HSE06@PBE predicts that a freestanding sheet of MoSe2 (180°-twisted bilayer, Se-on-Mo stacking) has a calculated band-gap energy of 1.60 eV.
GW (G₀W₀@PBEsol) predicts that GaBP2O8 [P-4, no. 81] ((1,1) superlattice) has a calculated band-gap energy of 8.59 eV.
PW91 predicts that Sn2SiGe [P2/c] (2 + 2 superlattice) has a calculated band-gap energy of 0.00 eV.
GGA-PBEsol gives WZrN2 [P-6m2, no. 187] ((2,2) superlattice) a calculated band-gap energy of 0.00 eV.
rev-vdW-DF2 gives Mn2S2TeSe [Pm, no. 6] ((1,1) superlattice) a calculated band-gap energy of 0.00 eV.
HSE predicts that a freestanding sheet of InTe (double layer, 180° relative rotation, Te facing a hollow of the other layer) has a calculated band-gap energy of 1.59 eV.
PBE+D3(BJ) gives a freestanding sheet of GaSe (double layer, 180° relative rotation, Se facing a hollow of the other layer) a calculated band-gap energy of 1.45 eV.
HSEsol gives a sheet of SnZnTe2 (two layers, parallel, Te over Zn) a calculated band-gap energy of 0.77 eV.
Experiment gives SnSe2 (phase not stated) a band gap of 1.0 eV (indirect, bulk). PBE0 predicts that SnSe2 [I-42d, no. 122] has a calculated band-gap energy of 2.62 eV.
GGA-PBE gives a freestanding sheet of Al2SeS (parallel-stacked bilayer, Se on top of Al) a calculated band-gap energy of 1.73 eV.
r²SCAN+D3(BJ) predicts that a freestanding sheet of BiSbSe2Te (bilayer, 180° twist, Se on top of Se) has a calculated band-gap energy of 1.04 eV.
Experiment gives TaN (P-62m) a band gap of 0 eV (ε, hexagonal, a metal, no gap). r²SCAN gives TaN [P-62m, no. 189] a calculated band-gap energy of 0.00 eV.